Simulation summary

The (11-20) surface of GaBAs2 (R3m) (film thickness 7.4 Å) was studied in PBEsol, where its VBM depth below vacuum equals 5.04 eV.
The (1 0 1) surface of L10 NiFe (P4/mmm) (film thickness 10.1 Å) was studied in RPBE (remark: doubtful: it includes the strain energy of another functional's geometry), where its surface formation energy equals 2.16 J m⁻².
The (0 1 0) surface of MgBe3O4 (Cm) (film thickness 7.1 Å) was studied in PBEsol+D3(BJ) (remark: doubtful: it includes the strain energy of another functional's geometry), where its surface formation energy equals 1.69 J m⁻².
Mg2Cd2SSeTe2 (Pmm2) was studied in LAK (remark: doubtful), where its directional harmonic mean hole mass ⟨1/mh*⟩⁻¹ equals 0.401 mₑ.
The point defect C_N in AlN (+2.4% (0001) epitaxial strain, dopant fraction 1/24) was studied in PBE, where its net spin magnetic moment per cell equals 1 Bohr magnetons and its highest spin moment of any atom equals 0.276 Bohr magnetons.
Within PBE, the point defect Ge_P (site 1 of 4) in In4GaP4As (Cm) (1/12 substitution) is found to have a lattice constant a of 7.260 Å, a b of 4.196 Å, a cell parameter along the c axis of 17.34 Å, an avg. dopant–NN distance (4 neighbors) of 2.608 Å and a relative variation of the volume per atom of 0.708 %.
Within PBEsol, Mg2Be4PN3 (Cm) is found to have an average distance from N to its 4 nearest neighbors of 1.805 Å and an average distance from P to its 4 nearest neighbors of 2.122 Å.
The point defect As_Ge (site 3 of 7) in Sn5Ge11 (Pmm2) (9.09% As-doped) was studied in LDA (remark: doubtful), where its near-Fermi-level density of states (DOS, window half-width ≈ 0.4 eV) equals 0.191 states/eV per atom.